Calculated properties

formula, symmetry, method, D(E) averaged from about 0.2 eV below to about 0.2 eV above EF [states/eV per atom], mean magnitude of the group velocity on the Fermi surface [10⁵ m/s]
HfZnNiAl, F-43m, TPSS, 0.366, 6.138
Mo2NiRh, Cmmm, DFT-LDA, 0.852, 3.763